a-Nd$_{0.7}$Y$_{0.3}$O$_{1.5}$ on a 4H-SiC substrate was studied in dielectric-dependent PBE0 (remark: a learned potential made the glass; 4f levels left out), where its calculated band gap of the dielectric equals 5.071 eV.
F-43m ZnSe(110) on Fm-3m PbSe(100) was studied in r2SCAN+rVV10 with HSE06 band edges, where its E$_{v}$(ZnSe) - E$_{v}$(PbSe) equals -1.06 eV.
the β-Ga$_{0.5}$Al$_{1.5}$O$_{3}$/β-Al$_{1.25}$In$_{0.25}$Ga$_{0.5}$O$_{3}$ heterojunction on a (−201) β-Al$_{1.25}$In$_{0.25}$Ga$_{0.5}$O$_{3}$ substrate was studied in a dielectric-dependent hybrid + SOC, where its E$_{c}$(β-Al1.25In0.25Ga0.5O3) - E$_{c}$(β-Ga0.5Al1.5O3) equals -0.464 eV, its calculated band gap E$_{g}$ of β-Ga0.5Al1.5O3 equals 6.774 eV and its calculated band gap E$_{g}$ of β-Al$_{1.25}$In$_{0.25}$Ga$_{0.5}$O$_{3}$ equals 6.013 eV.
Cmcm V2B3(010) on Pm-3n V3Sn(100) was studied in r2SCAN+rVV10, where its ideal work of separation equals 4.71 J/m^2, its shortest nearest-neighbor distance across the interface equals 2.21 Å and its contact potential difference Φ(V$_{2}$B$_{3}$) − Φ(V$_{3}$Sn) equals 0.13 eV.